Crystal  Space group  Functional  Result
TaNbN$_2$  P-6m2, no. 187  r²SCAN  calculated density 11.79 g/cm^3; formation energy with respect to competing phases 72 meV/atom; cohesive energy per atom 7.27 eV/atom; Fermi-level density of states 0.16 per eV per atom
U2ZrN3  P-3m1  r²SCAN  volume per atom 13.8 Å3/atom